{"compound": "AlBi2Ge5", "space_group": "P6_3/mmc, #194", "method": "r2SCAN+rVV10", "formation energy [eV/atom]": 0.24}
{"compound": "Cr3LiN4", "space_group": "P6_3/mmc, #194", "method": "DFT (r2SCAN)", "formation energy [eV/atom]": -0.57}
{"compound": "Y2Mn2Te5", "space_group": "C2/m", "method": "r2SCAN+rVV10", "formation energy [eV/atom]": -1.13}
{"compound": "CuSnW2", "space_group": "P-3m1, #164", "method": "DFT (r2SCAN)", "formation energy [eV/atom]": 0.07}